Computed values

AuPd3YB (space group No. 162), Pd_Y (q = 0) (18-fold site), supercell size: 36 atoms, reference: pure elements by GGA-PBEsol => defect formation energy 2.7 eV
ordered Sn0.25Si0.25Ge0.5 (space group No. 26), V_Ge (q = 0) (site 1 of 2), supercell size: 32 atoms, reference: pure elements by SevenNet-0 (machine-learned potential) => defect formation energy 1.3 eV
Ti3TaSr4O12 (space group No. 229), V_O (q = 0) (next to 2 Ti), supercell size: 40 atoms, reference: pure elements by r²SCAN+rVV10 (remark: doubtful: it includes the strain energy of another functional's geometry) => defect formation energy 6.7 eV
Nb2Zr2C3 (space group No. 160), V_C (q = 0) (site 3 of 3), supercell size: 28 atoms, reference: pure elements by GGA-PBEsol => defect formation energy 1.7 eV
FeMn2S4 (space group Cm), neutral Fe vacancy, 28-atom cell, from the pure elements by r²SCAN (remark: doubtful: it includes the strain energy of another functional's geometry) => defect formation energy 1.7 eV
NbRuFePt (space group Pmmm), neutral Ru vacancy, 32-atom cell, from the pure elements by r²SCAN+rVV10 (remark: doubtful: it includes the strain energy of another functional's geometry) => defect formation energy 2.1 eV
Al4RuTaTi2 (space group No. 25), V_Al (q = 0) (site 2 of 4), supercell size: 32 atoms, reference: pure elements by r²SCAN+SOC (remark: doubtful: it includes the strain energy of another functional's geometry) => defect formation energy 2.9 eV
GaCuZrGe (space group No. 129), Cu_Zr (q = 0), supercell size: 32 atoms, reference: pure elements by GGA-PBEsol => defect formation energy 2.9 eV
Sn4MnMg (space group No. 69), Mn_i (q = 0), supercell size: 24 atoms, reference: pure elements by r²SCAN+rVV10 => defect formation energy 0.6 eV
Bi2AgPtO6 (space group No. 146), Ag_Bi (q = 0) (site 2 of 2), supercell size: 30 atoms, reference: pure elements by BLYP (remark: doubtful: it includes the strain energy of another functional's geometry) => defect formation energy 2.2 eV
CsRbH2 (space group P4/mmm), neutral Rb vacancy, 32-atom cell, from the pure elements by MACE-MPA-0 (machine-learned potential) => defect formation energy 0.4 eV
Ca5Pd4Au (space group P4/mmm), neutral Ca-on-Pd antisite (next to 8 Ca and 6 Pd), 40-atom cell, from the pure elements by GGA-PBEsol => defect formation energy 1.9 eV
ordered Ga0.4Al0.6As0.6Sb0.4 (space group No. 44), V_Al (q = 0) (next to 4 Sb), supercell size: 30 atoms, reference: pure elements by HSE (remark: doubtful: it includes the strain energy of another functional's geometry) => defect formation energy 2.8 eV
fluorite PuO2, V_O (q = 0), 24-site supercell, μ_Pu at the Pu-rich limit by TM (remark: doubtful: it includes the strain energy of another functional's geometry) => defect formation energy -0.9 eV
Ag2SrSeTe (space group No. 156), V_Sr (q = 0), supercell size: 30 atoms, reference: pure elements by HSE (remark: doubtful: it includes the strain energy of another functional's geometry) => defect formation energy 5.5 eV
CuCsSe4 (space group No. 19), V_Se (q = 0) (next to 1 Cu and 1 Se), supercell size: 48 atoms, reference: pure elements by HSE (remark: doubtful: it includes the strain energy of another functional's geometry) => defect formation energy 0.7 eV
ordered PtS0.8SeTe0.2 (space group No. 156), V_Pt (q = 0) (site 4 of 5), supercell size: 45 atoms, reference: pure elements by PET-OMat-S (machine-learned potential) (remark: doubtful: it includes the strain energy of another functional's geometry) => defect formation energy 3.2 eV
Sn2SiGe3 (space group I-4m2), neutral Ge vacancy (next to 4 Sn), 30-atom cell, from the pure elements by r²SCAN => defect formation energy 1.4 eV
ordered Mg0.25Zn0.75O (space group No. 139), V_Mg (q = 0), supercell size: 40 atoms, reference: pure elements by r²SCAN => defect formation energy 7.4 eV
AlGa4InSb6 (space group No. 6), Ga_Sb (q = 0) (site 5 of 6), supercell size: 24 atoms, reference: pure elements by SCAN (remark: doubtful: it includes the strain energy of another functional's geometry) => defect formation energy 1.1 eV
ordered Ta0.125Nb0.875P (space group No. 38), V_Nb (q = 0) (site 4 of 5), supercell size: 32 atoms, reference: pure elements by r²SCAN => defect formation energy 4.7 eV
Mo3Se3I (space group R-3), neutral I-on-Mo antisite, 28-atom cell, from the pure elements by r²SCAN => defect formation energy 4.6 eV
ScCuZrSe4 (space group Imma), neutral Se vacancy (next to 1 Cu, 1 Sc and 2 Zr), 28-atom cell, from the pure elements by r²SCAN+D3(BJ) (remark: doubtful: it includes the strain energy of another functional's geometry) => defect formation energy 4.1 eV
ordered Mg0.25Hg0.75Se0.5Te0.5 (space group No. 35), Hg_Mg (q = 0), supercell size: 32 atoms, reference: pure elements by HSE (remark: doubtful: it includes the strain energy of another functional's geometry) => defect formation energy 1.8 eV